Simulation summary

compound, symmetry, functional, result
GaCr3S6, #156, DFT-r2SCAN, theoretical band gap of the insulating spin channel 0.41 eV
Ba3CeMn2O9, #164, r2SCAN+U, ab-plane hole mass 2.5 m_e; c-axis hole effective mass 6.5 m_e
bismuthyl nitrate, #54, r2SCAN+rVV10, mean Bader charge on bismuth atoms 2.06 e; mean Bader charge on nitrogen atoms 0.92 e; mean Bader charge on oxygen atoms -0.75 e
La3Cu2AgIn3, #189, DFT-r2SCAN, real permittivity ε′ at 633 nm 0.46; ε″(633 nm) 28
Ca2LaSnN, P4/mmm, DFT-r2SCAN, reflectivity at 450 nm 39 %; reflectivity at 550 nm 36 %; reflectivity at 633 nm 35 %; reflectivity at 650 nm 35 %
KEr(SeO4)2, #147, DFT-r2SCAN, mean Bader charge on potassium atoms 0.90 e; mean Bader charge on erbium atoms 2.33 e; mean Bader charge on selenium atoms 3.03 e; mean Bader charge on oxygen atoms -1.16 e
MgAl2Se4, #166, r2SCAN with spin–orbit coupling, SOC-induced valence-band spin splitting 0.00 meV; valence-band linear Rashba/Dresselhaus spin-splitting coefficient 0.00 eV Å; conduction band spin-splitting energy 0.00 meV; conduction-band spin-splitting constant α 0.00 eV Å
MnFe6Ga, #187, DFT-r2SCAN, m(Mn) -3.91 μB; m(Ga) -0.16 μB